DFT results

With ωB97M-V//ωB97X-D3(BJ), we obtain for gaseous YF (name: yttrium monofluoride) an adiabatic ionisation energy of 6.66 eV.
Calculations on amorphous indium zinc oxide (In:Zn = 5:1 in atomic ratio) with interstitial hydrogen with HISS (remark: a learned potential made the glass; not checked against measurements; some of its traps are shallow in r2SCAN, and may ionise in a larger cell) yield a spread (1σ) of the +1/-1 defect transition level over sites of 0.22 eV and a standard deviation of the (+1/-1) charge transition level over sites, after any downhill hop in each charge state of 0.20 eV.
With DFT (r2SCAN), we obtain for a F–H defect pair (F_O–Hᵢ) in theta-aluminum(III) oxide (in its lowest form at each charge) (remark: not checked against measurements) a lowest diagonal component of the elastic dipole tensor in its principal axes, for charge state -2 and a Fermi level at the valence band edge (positive if it swells the crystal) of 6.7 eV, an intermediate principal component of the defect elastic dipole in charge state -2, Fermi energy at the valence-band maximum, positive for a defect that expands the host of 12.3 eV and a maximum eigenvalue of the elastic dipole tensor Pij for q = -2 and EF = E_VBM (positive = expansive) of 23.2 eV.
Calculations on intact adsorbed CO on clean Si(100)-p(2×2) with buckled dimers (coverage 0.85 per nm²) with r2SCAN on r2SCAN+rVV10 geometries yield an adsorption-induced vacuum level shift ΔE_vac (relative to the surface without adsorbate) of -0.09 eV.
Calculations on gaseous TaF2⁻ (triplet, anion of: tantalum difluoride) with ωB97X-D3(BJ) (remark: a ground state's spin is unsure) yield a center-to-ligand Ta-F separation of 1.924 Å and an angle between two Ta–F bonds of 180 degrees.
With LAK + Boltzmann transport with a constant mean free path, we obtain for Sc₅Ge₃ [P6₃/mcm] (r2SCAN structure) (remark: the same calculation in r2SCAN missed its lab check) an ordinary Hall coefficient for B ∥ a and ωcτ ≪ 1 at 295 K (RH < 0 for electrons) of -4.37 ×10⁻¹⁰ m³/C, an initial slope dρ_H/dB of the ordinary Hall resistivity at 295 K for B ∥ c (negative if electron-like) of -11.1 ×10⁻¹⁰ m³/C and a direction-averaged ordinary low-field Hall coefficient RH at 295 K (negative for electrons) of -6.61 ×10⁻¹⁰ m³/C.
Calculations on H adatom on the Ir(111) surface with an initial CH areal density of 3.9 nm⁻² (1.03 nm² cell) with RPBE//rev-vdW-DF2 (remark: the same calculation in rev-vdW-DF2 missed its lab check on clean surfaces) yield a formation energy referenced to gas-phase H₂ of -0.29 eV and an adsorption energy penalty vs. the clean surface (positive = weaker binding) of 0.09 eV.
Calculations on the gas-phase dissociative electron attachment e⁻ + MoCp2Cl → MoCpCl + Cp⁻ with ωB97M-V//ωB97X-D3(BJ) (remark: not checked against measurements) yield a thermochemical onset at 0 K of 1.83 eV.
Calculations on the aqueous species Pb(NO₃)(H₂O)₄⁺ (roughly square pyramidal, singlet, ligand bound by 1 O; ligand, in any protonation state: nitrate) with B3LYP-D4/C-PCM with 12 explicit outer waters yield an average distance from lead to the oxygen donor atoms of the ligand of 2.471 Å, a mean Pb–O(water) bond distance of 2.613 Å, a total number of HBs donated to the outer solvating waters of 7 and a number of solute–outer water hydrogen bonds with the solute as acceptor of 5.
Calculations on an O atom (bonded to 1 In, 1 Ga and 1 Zn; 3.87 Å from the defect) at an O vacancy holding one H (charge -1; as H on metal; the missing O was bonded to 3 Ga; nearest metals Ga at 1.4 Å, Zn at 2.0 Å, Ga at 2.3 Å, Zn at 3.0 Å and Ga at 3.2 Å) in a-In–Ga–Zn–O with cation ratio In:Ga:Zn = 1:2:1 with HSE06 on r2SCAN geometries (remark: such values missed their lab check; a learned potential made the glass; metals trap two of the electrons, and in HSE06 such forms are almost never as stable as charge +1) yield a NQCC C_Q for ¹⁷O of 6.23 MHz.
Calculations on the reaction H2* + Cl* → HCl* + H* on Mo/Si-terminated tetragonal MoSi2(110) with r2SCAN+rVV10//rev-vdW-DF2 (remark: the same calculation in rev-vdW-DF2 missed its lab check) yield an Ea relative to separately adsorbed reactants of 1.41 eV.
With ωB97M-V//PBE0-D3(BJ), we obtain for the gas-phase reaction Ni(CH2CHCH2)Cp → NiHCp + CH2CCH2 (remark: this method missed its lab check on main-group barriers; the saddle lies below the separated products; a bond opens before this saddle, over an unknown barrier; the products need a change of spin) a ΔH‡ at 298 K for one step of 145.7 kJ mol⁻¹.
With ωB97M-V//ωB97X-D3(BJ), we obtain for gaseous SiH3(OtBu) (name: (tert-butoxy)silane) (remark: not checked against measurements) a vertical ionisation energy (VIE) of 10.10 eV and an adiabatic ionisation energy of 9.48 eV.
Calculations on the reaction GaCH3(g) + NH2* → NH(GaH(CH3))* (insertion in a surface bond) at a surface Al atom on H/AlN(0001), with the reaction site excluded from the H coverage (H on three top atoms in four, a neighbouring Al bears H, 1.00 nm² cell) with transition-state theory on r2SCAN+rVV10 (remark: not checked against measurements; a higher saddle may lie on the way; the surface rearranged as it relaxed) yield a base-10 logarithm of the per-site rate (s⁻¹, per free site) of barrier crossing from the gas at 1 Torr and 1100 °C of 2.3, a base-10 logarithm of the per-site rate (s⁻¹, per free site) of barrier crossing from the gas at 1 Torr and 1350 °C of 2.4 and a base-10 logarithm of the per-site rate (s⁻¹, per free site) of barrier crossing from the gas at 1 Torr and 1600 °C of 2.5.
Calculations on Co substituting for Al at the (211) twin boundary in θ-CuAl2 (1.36 solute atoms per nm²) with LDA + Landauer transport (remark: the same calculation in r2SCAN missed its lab check on pure metals' clean boundaries; may include another fault beside the boundary; what a magnetic solute adds depends strongly on the functional; the functionals differ on the solute's moment; may not be converged; its magnetic state is unsure) yield a specific resistance for spin-up electrons of 2.05 fΩ m² and a RA_↓ of 2.05 fΩ m².
Calculations on the reaction MoO((CH3)3CN)* → MoO* + (CH3)3CN* on Mo(321) with harmonic transition-state theory on r2SCAN+rVV10//rev-vdW-DF2 (remark: the same calculation in rev-vdW-DF2 missed its lab check on barriers) yield a log10 k_fwd (s⁻¹) at 200 °C of 4.1, a log10 k_fwd (s⁻¹) at 300 °C of 5.7, a log10 k_fwd (s⁻¹) at 400 °C of 6.8 and a log10 of the reverse rate coefficient in s⁻¹ per surface site at 300 °C, for unit coverages of the reacting species of 5.7.